Computed values

CuZn$_2$GaSe$_4$ (R3m, no. 160), (0001) in-plane biaxial strain of +1% by MACE-MPA-0 (machine-learned potential) → mean atomic volume 24.0 Å³/atom
IrPt (R$\bar{3}$m, no. 166) by SCAN → mean atomic volume 14.2 Å³/atom